formula & space group & system & theory & remark & isotropic ²⁹Si hyperfine parameter A$_{iso}$ [MHz] & anisotropic part b of the silicon-29 hyperfine interaction (where A∥ = a + 2b) [MHz] \\
\hline
diamond cubic Si & Fd-3m & Rh on Si's site, charge 0, spin 1/2, about C3v symmetry, nucleus: Si with 1 Rh at 2.30 Å and 3 Si at 2.35 to 2.39 Å, 3.9 Å from the atom with the most spin, mean of 3 alike & DD-PBE0 on HSE06 geometries & sensitive to the k-mesh; the isotropic part lacks core polarization & -5.72 & -2.50 \\
beta-trisilicon tetranitride & No. 176 & point defect Au$_\text{i}$, charge -2, spin 1/2, about Cs symmetry, nucleus: Si with 4 N at 1.74 to 1.79 Å, 2.92 Å from the atom with the most spin & HSE & this charge is never the stable one; the isotropic part lacks core polarization & -10.3 & -0.69 \\